Simulation summary

elemental silicon (#227), brittle cleavage along a (111) sheet of Ge solutes occupying Si lattice sites, 1 Ge per primitive in-plane unit cell (planar density 7.8 × 10¹⁴ cm⁻²), electrically neutral cell, fracture plane between layers originally 2.36 Å apart by HSE06 on r2SCAN geometries (remark: not checked against measurements) => change in the relaxed work of separation per Ge atom (its segregation energy from the crystal to the new surface, negative if it embrittles) -0.16 eV, relative change in the relaxed work of separation (from the pure crystal's) -6.4 %, relaxed work of separation (both faces together) 3.00 J/m²